Calculated properties

[DFT-r2SCAN] V4WFe [P4/mmm, No. 123]: reflectance (450 nm) = 55 %, reflectance (550 nm) = 58 %, reflectance (633 nm) = 59 %, reflectance (650 nm) = 59 %
[DFT-r2SCAN] Sr8Pd5Au [I-4, No. 82]: computed band gap = 0.0 eV
[r²SCAN+U] Cu4CoBr6F [Cm, No. 8]: electrons per atom (filled shells, Cu 3d) = 9.7, band centre from the Fermi level (filled shells, Cu 3d) = -1.13 eV, electrons per atom (filled shells, Co 3d) = 7.3, band centre from the Fermi level (filled shells, Co 3d) = -4.48 eV, electrons per atom (filled shells, Br 4p) = 5.5, band centre from the Fermi level (filled shells, Br 4p) = -3.39 eV
[DFT-r2SCAN] Mg4InSn [P4/mmm, No. 123]: electrons per atom (filled shells, In 5s) = 1.6, band centre from the Fermi level (filled shells, In 5s) = -5.82 eV, electrons per atom (filled shells, In 5p) = 3.9, band centre from the Fermi level (filled shells, In 5p) = -1.78 eV, electrons per atom (filled shells, Sn 5s) = 1.7, band centre from the Fermi level (filled shells, Sn 5s) = -7.62 eV
[DFT-r2SCAN] Y3SnCN [P-3m1, No. 164]: mean Bader basin volume (Y) = 15.0 Å³, mean Bader basin volume (Sn) = 36.5 Å³, mean Bader basin volume (C) = 19.5 Å³, mean Bader basin volume (N) = 17.0 Å³
[DFT-r2SCAN] Mg5Pt6In [Immm]: mean Bader basin volume (Mg) = 5.2 Å³, mean Bader basin volume (Pt) = 24.8 Å³, mean Bader basin volume (In) = 14.9 Å³
[r²SCAN+rVV10] AuSe4S2Br2 [P-1, No. 2]: computed band gap = 0.3 eV
[DFT-r2SCAN] AgGaAl4S8 [P-42m, No. 111]: field gradient Vzz (Al) = -2.18 ×10²¹ V/m², field gradient's asymmetry (Al) = 0.36, quadrupole coupling size (Al) = 7.74 MHz, highest NQR line (Al) = 2.27 MHz
[DFT-r2SCAN] Sr2RhCu3Sb4 [P-4m2, No. 115]: permittivity at 633 nm (ε1) = -3.6, permittivity at 633 nm (ε2) = 8.0
[r²SCAN+U] MgNiPdF6 [P42nm, No. 102]: Curie Weiss temperature = -59 K
[DFT-r2SCAN] Mn3Fe [Immm, No. 71]: permittivity at 633 nm (ε1) = -1.1, permittivity at 633 nm (ε2) = 35
[DFT-r2SCAN] ordered PtGa0.75Al0.25 [R3, No. 146]: formation energy = -0.8 eV/atom
[DFT-r2SCAN] Nb4AlC2S [P-6m2, No. 187]: elastic constant (C11) = 330 GPa, elastic constant (C12) = 81.6 GPa, elastic constant (C13) = 143 GPa, elastic constant (C33) = 308 GPa, elastic constant (C44) = 141 GPa
[DFT-r2SCAN] CaIr6Ga12 [R-3m, No. 166]: nearest neighbours (Ir–Ga) = 2.51 Å, nearest neighbours (Ca–Ga) = 3.24 Å
[r²SCAN+rVV10] Ta3SCl7 [Cm, No. 8]: volume = 22 Å³/atom
[DFT-r2SCAN] Pd2Al3 [I4/mmm, No. 139]: nearest neighbours (Pd–Al) = 2.59 Å